DFT results

Ti₂Si₃C₅ in I-4m2 | rev-vdW-DF2 (remark: doubtful: it includes the strain energy of another functional's geometry) | E_form -0.2 eV atom⁻¹
HfTaPt₁₀ in C2/m | r²SCAN+rVV10 (remark: doubtful: it includes the strain energy of another functional's geometry) | E_form -0.7 eV atom⁻¹